DFT results

* monoclinic HfO2 (P21/c), Y on Hf's site next to Zr on Hf's site, charge 0, spin 1/2, about C1 symmetry, nucleus: O with 3 Hf at 2.04 to 2.16 Å, 2.74 Å from the atom with the most spin: PBEsol on HSE06 geometries isotropic ¹⁷O HFCC -6.45 MHz, axial component of the ¹⁷O hyperfine tensor, (A∥ − A_iso)/2 -13.8 MHz, electric quadrupole interaction constant eQV_zz/h of O-17 -1.35 MHz, spin density integrated over the atom's Voronoi cell 0.089 electrons